| Crystal | Space group | Method | Electron λ_mfp (300 K, r2SCAN, any SOC correction applied) [nm] | ρph(300 K) from r2SCAN with any SOC correction [micro-ohm cm] |
|---|---|---|---|---|
| PdAl | P2_13, cubic | phonons alone in r2SCAN, at 300 K | 15.3 | 13.36 |